crystal	case	method	remark	result
Bi at the Σ5 (001) twist grain boundary in bcc Mo	one solute atom per 0.99 nm²	r²SCAN	not checked against measurements	surface segregation energy from a substitutional site in bulk Mo, solute at its most stable site on either fracture surface (negative if bound) -4.92 eV
Ag segregated to the coincidence interface between Mo(110) and N-terminated wurtzite AlN(000-1)	A = 0.84 nm² per solute, coincidence lattice of 6:5 surface meshes, azimuthal rotation 19.5°, AlN strained by 1.4% and -0.6%	r²SCAN	not checked against measurements; an idealized interface, with no sites tried inside the AlN	fracture-surface segregation energy of a solute in Mo, from a bulk substitutional site to the Mo fracture surface, negative if bound -1.91 eV
Pd at the coincidence interface of Mo(110) with TiN(001)	one solute atom per 0.84 nm², matched at 12:10 surface cells, rotated by 26.2°, TiN strained by -1.9% and -4.1%	r²SCAN	not checked against measurements; an idealized interface, with no sites tried inside the TiN; the fracture surfaces are metastable	fracture-surface segregation energy of a solute in Mo, from a bulk substitutional site to the Mo fracture surface, negative if bound -1.98 eV
Sn segregated to the coincidence interface between Mo(110) and Ru(0001)	A = 1.05 nm² per solute, coincidence lattice of 15:16 surface meshes, azimuthal rotation 24.7°, Ru strained by 3% and 0.9%	r²SCAN	not checked against measurements; an idealized interface, with no sites tried inside the Ru	fracture-surface segregation energy of a solute in Mo, from a bulk substitutional site to the Mo fracture surface, negative if bound -2.40 eV
Al at the coincidence interface of Mo(110) with two sheets of graphene	one solute atom per 1.12 nm², matched at 16:22 surface cells, rotated by 6.2°, graphene strained by -0.1% and -2.6%	r2SCAN+rVV10	not checked against measurements; an idealized interface, with no sites tried inside the graphene	fracture-surface segregation energy of a solute in Mo, from a bulk substitutional site to the Mo fracture surface, negative if bound -0.96 eV